r2SCAN meta-GGA run on monoclinic indium gallium aluminum nitride (In4GaAlN6) (#8) finished: hole mass (harmonic mean over directions) = 0.324 m_e
r2SCAN meta-GGA run on hexagonal Mg-Y-Tl compound MgYTl (#189), (10-10) facet, thickness t = 6.5 Å finished: work function = 3.26 eV
DFT (PBE) run on trigonal tantalum niobium carbide (TaNbC) (#156), (11-20) facet, thickness t = 9.3 Å finished: work function = 3.55 eV
HSE06@PBE run on orthorhombic ordered CdS0.5Se0.5 (#31), (100) facet, thickness t = 6.3 Å finished: computed band gap = 2.43 eV
r2SCAN meta-GGA run on Mg4AsBr3Cl2 (P-62m), Cu substituting for Mg (next to 2 As and 3 Br), 12.5% Cu (remark: doubtful) finished: net spin moment of the cell = 0.998 μB
DFT (PBEsol) run on tetragonal Sr-Al compound SrAl4 (#139), neutral vacancy on the Sr sublattice, 45 atoms/cell finished: density of states within about 0.4 eV of the Fermi level = 0.299 states/eV per atom
r2SCAN meta-GGA run on rhombohedral strontium hafnium antimonide (SrHfSb2) (#166), neutral vacancy on the Hf sublattice, 28 atoms/cell finished: density of states within about 0.4 eV of the Fermi level = 0.385 states/eV per atom
DFT (PBEsol) run on Fe4Si3Ge (R3), neutral Si-on-Fe antisite (next to 6 Fe, 1 Ge and 6 Si), 32-atom cell finished: computed gap between filled and empty levels = 0.000 eV
DFT (PBEsol) run on tetragonal vanadium iron bismuth antimonide (V2Fe2BiSb) (#115) finished: shear modulus (Hill average) = 44.37 GPa, Young's modulus (Hill average) = 122.3 GPa, energy of mixing from VFeSb and VFeBi in the F-43m structure = 4.584 meV/atom, Poisson's ratio (Hill average) = 0.378, longitudinal speed of sound in a polycrystal = 4.928 km/s, transverse speed of sound in a polycrystal = 2.182 km/s
DFT (PBEsol) run on orthorhombic Cs4PF (#31), (100) facet, thickness t = 5.7 Å finished: surface energy = 0.13 J/m2
DFT (PBEsol) run on hexagonal niobium chromium aluminum carbide (NbCrAlC) (#187), (11-20) facet, thickness t = 7.4 Å (remark: doubtful) finished: density of states within about 0.2 eV of the Fermi level = 0.707 states/eV per atom, spin polarisation near the Fermi level = 2.24 %, largest spin moment on one atom = 1.565 μB
PBE+D3(BJ) run on trigonal AsI3 (#162), two-dimensional crystal, 4L finished: cleavage energy = 0.22 J/m2